Computed values

Crystal & Case & Theory & Remark & Dissociation energy at 0 K [eV] \\
\hline
gas-phase dissociation C6F12O⁺ → CF3CFC(O)CF2CF3⁺ (rearranged) + CF3 & parent molecule: perfluoro(2-methyl-3-pentanone) & ωB97M-V//ωB97X-D3(BJ) & not checked against measurements & 2.03 \\
the gas-phase dissociation SnF2Cl⁻ → SnFCl + F⁻ & - & ωB97M-V//ωB97X-D3(BJ) & not checked against measurements & 3.53 \\
H⁻ formation from gas-phase SiH(OSiH₃)⁻ by neutral loss of Si(OSiH₃) & - & ωB97M-V//ωB97X-D3(BJ) & not checked against measurements & 3.02 \\
the gas-phase dissociation dmap⁻ → (CH3)2NCH2CHO + CH3⁻ & parent molecule: 1-dimethylamino-2-propoxyl radical & ωB97M-V//ωB97X-D3(BJ) & not checked against measurements & 2.19 \\